r2SCAN run on hexagonal Ni5 Pd1 (P-62m), (10-10) face, film 11.3 angstroms in thickness finished: calculated band gap = 0.0 eV
HSE06 run on baddeleyite-type TaNO, point defect As_{N}, 1 of 16 replaced finished: lattice constant a = 5.012 Å, lattice constant b = 5.073 Å, lattice constant c = 5.237 Å, mean distance from the doped site to its 4 nearest neighbours = 2.428 Å, change in volume per atom = 3.150 %